First-principles data

Task: estimate the transition-state theory on rev-vdW-DF2//r²SCAN+rVV10 result for the reaction C2F3O2* + H* → CF3COOH at a full inhibitor layer of CF3COOH (bound by CF3COOH + OH* → C2O2F3* + H2O; 3.4 per nm²) on a-SiO$_2$ (4.1 OH/nm²) (1.45 nm² cell) (remark: r2SCAN+rVV10 missed its lab check on layers' densities and losses; a lower path may exist; one patch of a glass that a learned potential made; the adsorbed product is no minimum; the loss may only thin the layer; the products lie above the transition state; the slab has a lower form).
Answer: log10 of the net rate per site in s⁻¹, ignoring competing reactions (150 °C) 5.5, log10 of the net rate per site in s⁻¹, ignoring competing reactions (250 °C) 7.8, log10 of the net rate per site in s⁻¹, ignoring competing reactions (350 °C) 8.8 and log10 of the net rate per site in s⁻¹, ignoring competing reactions (450 °C) 9.4